Computed values

Task: estimate the DFT-r2SCAN result for substitutional indium on the germanium site (site 6 of 6) in ordered GeSe0.5Te0.5 (P3m1, #156) (sublattice concentration 1/18).
Answer: a-axis length 4.059 Å, c-axis lattice parameter 21.81 Å, mean distance between the dopant and its 6 nearest neighbours 3.040 Å and ΔV_atom/V_atom 0.892 %

Q: What does vdW-DF-cx give for the (010) surface of baddeleyite-type NbNO (P21/c) (10.0 Å film)?
A: The conduction band minimum below the vacuum level is 2.12 eV.

Q: What does DFT-r2SCAN give for the (11-20) surface of wurtzite silver(I) bromide (slab thickness = 8.7 Å)?
A: The VBM depth below vacuum is 6.33 eV.
When AgBr (Fm-3m) is measured, the ionisation energy is 6 eV (photoemission threshold).

Q: What does DFT-PBE give for a neutral titanium vacancy in A15 HgTi3 (Pm-3n, #223) (simulation box of 32 atoms)?
A: The avg. 1NN radial relaxation around the defect (+ outward, − inward) is -0.016 Å and the maximum displacement of a host atom from its unrelaxed position is 0.128 Å.